SiC (carborundum) [P63mc, no. 186], B_Si at the Si core of the vacancy-type Frank partial dislocation, 4H polytype, Burgers vector 1/4[0001], line along ⟨11-20⟩, fault plane (0001), lowest core structure found, one defect per 12.3 Å of line by r²SCAN (remark: not checked against measurements) => Fermi level above the bulk VBM at which the defect at the core changes between charge states +1 and 0 1.12 eV, Fermi level above the bulk VBM at which the defect at the core changes between charge states 0 and -1 1.51 eV, Fermi level above the bulk VBM at which the defect in the bulk changes between charge states 0 and -1 0.11 eV
GaAs [F-43m], Ga vacancy at the perfect screw dislocation, Burgers vector 1/2⟨110⟩, line along ⟨110⟩, core structure: glide set, reconstructed with a double period, one defect per 16.0 Å of line by r²SCAN (remark: not checked against measurements) => Fermi level above the bulk VBM at which the defect at the core changes between charge states +1 and -1 0.24 eV, Fermi level above the bulk VBM at which the defect in the bulk changes between charge states +1 and -1 0.19 eV, Fermi level above the bulk VBM at which the defect in the bulk changes between charge states -1 and -2 0.30 eV, Fermi level above the bulk VBM at which the defect in the bulk changes between charge states -2 and -3 0.53 eV